Formula & Space group & System & Method & Remark & Result \\
\hline
ordered Ba0.5Ca0.5ZrO3 & Pmn21 & - & DFT-r2SCAN & - & modulus of rigidity (G) 84 GPa; E 213 GPa \\
Y4ON(001) surface & P21/m & - & PET-MAD, on structures that it relaxed and DFT didn't & on the first side of (001), with the saddle 0.36 eV below the gas & NH3 dissociation barrier starting from the gas-phase molecule, with energies and relaxed structures from a machine-learned interatomic potential 0.00 eV \\
ordered W0.5Mo0.5O3 & P21/m & - & DFT-HSE06 & - & theoretical smallest direct band-gap energy E_g,dir 3.68 eV; theoretical energy gap including spin-orbit interaction 2.70 eV \\
CuGaSnS4 & I-4 & - & DFT-HSE06 & - & theoretical band gap 1.79 eV \\
InOBr & Pmmn & - & DFT-HSE06 & - & theoretical smallest direct band-gap energy E_g,dir 3.36 eV; theoretical energy gap including spin-orbit interaction 3.08 eV \\
Rb4CaF6 & R-3c & - & DFT-HSE06 & - & theoretical band gap 8.11 eV \\
TlZn8Te6Se3 & P1 & no spin & r2SCAN+rVV10 & - & volume 27.2 Å³ per atom \\
Pd5B2(311) surface & C2/c & - & DFT-r2SCAN & - & surface energy per unit area 1.63 J m⁻² \\
CsRbKSnBS5 & P-1 & - & r2SCAN+rVV10 & - & B_0 19 GPa \\
NiAs-type MgS & - & - & DFT-HSE06 & - & theoretical smallest direct band-gap energy E_g,dir 4.65 eV \\
Zn30OTe23S6 & P1 & - & HSEsol & - & formation enthalpy -0.64 eV per atom \\
HfTi2O6 & C2/m & - & r2SCAN+rVV10 & - & weighted surface energy of the Wulff shape 0.94 J m⁻²; dominant facet family's share of the equilibrium crystal shape (ECS) area 39 %; flatness of the Wulff polyhedron 1.12; elongation of the equilibrium morphology 1.22; ECS sphericity 0.86; formation energy ΔE_f for a 5 nm crystallite -3.354 eV per atom \\